{"compound": "TlAlF6", "space_group": "R-3", "method": "HSE", "calculated smallest direct gap [eV]": 5.61}
{"compound": "InMoNbO7", "space_group": "No. 11", "method": "r²SCAN+rVV10", "cell volume per atom [A^3/atom]": 12.5}